Q: What does r2SCAN+rVV10 give for the reaction SiH3Cl(g) → SiH3* + Cl* (dissociative adsorption; SiH3 goes to the Si rest atom and Cl to the Si adatom) at an adatom and the nearest rest atom (bare Si and bare Si) on clean Si(111)-2×2 with adatoms (1.54 nm² surface cell) (remark: so low a frequency is only rough)?
A: The lower bound on the magnitude of the unstable-mode frequency at the transition state is 86 cm^-1.

Q: What does r2SCAN+rVV10 give for the reaction OH* + PhPO3H2 → C6H6O3P* + H2O (PhPO3H2 = phenylphosphonic acid) on methylated a-SiO2 (SiOCH model) with 2.8 Si-CH3 and 1.4 OH per nm² (1.45 nm² surface unit cell) (remark: one patch of a glass that a learned potential made; the slab may have a lower form)?
A: The lower bound for the imaginary normal-mode frequency of the first-order saddle point is 793 cm^-1 and the zero-point energy correction to the transition-state energy relative to the separated reactants is -0.05 eV.

Q: What does r2SCAN+rVV10 give for the etch step HCl(g) → Cl (on 1 Si) + H (on 1 N) (HCl splitting its H-Cl bond, starting over Si and N) on β-Si3N4(10-10) surface without terminating groups (1.32 nm² supercell) (remark: so low a frequency is only rough)?
A: The lower bound on the wavenumber of the unstable (imaginary) mode at the TS is 39 cm^-1.

Task: estimate the r2SCAN+rVV10 result for the etch step (*Ge)2(*GeH)Si(OH) + HF(g) + HF(g) → (*Ge)2(*GeH)SiF + HF(g) + H2O(g) (HF replacing OH, with a second HF as the proton's relay) on Si0.5Ge0.5(100), with OH on each dimer's Si and H on its Ge, on alternate sides of the row (at the Si that starts bonded to O at 1.66, Ge at 2.39, Ge at 2.39 and Ge at 2.46 Å, whose 1.66 Å bond breaks, 1.22 nm² cell) (remark: one random arrangement of the alloy).
Answer: lower bound on the wavenumber of the unstable (imaginary) mode at the TS 276 cm^-1